Simulation summary

Formula; Space group; Case; Method; Result
Hg5S3SeTe; R3m, #160; -4.5% biaxial strain in the (0001) plane; PBE+D3; computed bandgap 0.00 eV
ScTi3C4; Cmmm, #65; -3% biaxial strain in the (010) plane; PET-MAD-S 1.6 (machine-learned potential); average volume per atom 10.3 Å³/atom